DFT results

* N on O's site with added H near the interface of amorphous Al2O3 on amorphous InGaZn4O7, 2.2 Å into the amorphous InGaZn4O7 from interface 1: r2SCAN meta-GGA (remark: one site in one model; the glass itself may hold the carrier; the passivant doesn't stay bonded at the defect; includes a wider rearrangement of the stack; its depth differs with its charge; the same calculation in HSE06 missed its lab check) E(+5/+1) − EV, with EV of amorphous InGaZn4O7 0.29 eV, E(+5/0) − EV, with EV of amorphous InGaZn4O7 0.33 eV
* single oxygen vacancy flanked by 2 N that substitute for 2 O, near the interface of amorphous HfO2 on amorphous InGaZn4O7, in the amorphous InGaZn4O7, 0.6 Å away from interface 1: TASK (remark: one site in one model; one charge is only metastable; the glass itself may hold the carrier; the defect moves or rebonds away from this site; a nearby site is lower; a lower state of another sort isn't counted; includes a wider rearrangement of the stack; an unsure charge correction; the same calculation in HSE06 missed its lab check) E(+6/+5) − EV, with EV of amorphous InGaZn4O7 2.26 eV